formula  symmetry  system  theory  remark  result  lab value
Mg2BeCd2HgSe6  No. 6  -  DFT-PBEsol  -  E_f -0.71 eV atom⁻¹  -
H4GeNI3  No. 146  -  rev-vdW-DF2  doubtful: it relaxed to a cell whose proportions differ from the given one's by over 8%  E_f -0.52 eV atom⁻¹  -
Sc2RuIr  Fm-3m  -  DFT (LDA)  -  B0 184 GPa  -
BeHg3Te4  No. 121  -  DFT (r2SCAN)  -  Hill-averaged shear modulus GH 18.22 GPa; polycrystalline Young's modulus (Hill) 48.07 GPa; C11 59.91 GPa; C12 36.68 GPa; C13 36.77 GPa  -
In4NP2Sb  No. 156  P3m1 order with 30% unlike pairs  MACE-MPA-0 (machine-learned potential)  -  average volume per atom 25.8 A^3/atom  -
TaW2ReS8  No. 8  -  rev-vdW-DF2  -  E_f -0.90 eV atom⁻¹  -
Y2TiNiSi2  No. 115  -  PET-OMat-S (machine-learned potential)  -  B0 97 GPa  -
CoV  No. 221  -  PBEsol+DMFT  -  largest long-lived d-shell local moment in the paramagnetic state 0.819 Bohr magnetons; maximum instantaneous local moment of a d shell 1.987 Bohr magnetons; quasiparticle mass enhancement factor m*/mb 2.224  -
CaPb2O5  No. 15  -  M06  -  calculated minimum direct band gap 2.500 eV  -
Hf2SnS4Te2  P3m1  -  revTPSS  -  DOS near EF (about ±0.2 eV) 0.230 states/eV per atom  -
CuRh2Te4  No. 227  -  MACE-MPA-0 (machine-learned potential)  -  Hill-averaged shear modulus GH 21.92 GPa; polycrystalline Young's modulus (Hill) 60.19 GPa; C11 110.4 GPa; C12 63.05 GPa; C44 20.83 GPa; νH 0.373  -
GaAlSb2  No. 156  -  hybrid DFT (HSE06)  -  volumetric mass density 4.848 g/cm3; mean distance to the closest neighbouring atom 2.662 Å; lattice parameter a 4.339 Å; unit-cell edge length c 21.44 Å; mean bond length between the Sb site and its 4 nearest neighbours 2.665 Å  -
Al2In2PAsSb2  No. 38  -  DFT-PBEsol  -  calculated bandgap energy 0.18 eV  -
LaPdCuZn  No. 160  -  vdW-DF3-opt2  -  DOS near EF (about ±0.2 eV) 0.611 states/eV per atom; average vF 4.950 10⁵ m/s  -
Sc2O3  Pbca  +3.6% biaxial strain in the (100) plane, other dimensions held  DD-r2SCANH  -  calculated bandgap energy 6.50 eV  unstrained Sc2O3 (Ia-3): band gap 6.0 eV (approximate)
C16H4Cl4N4  P-1  at 0.5 GPa  HSE06+D3  -  calculated bandgap energy 2.33 eV  -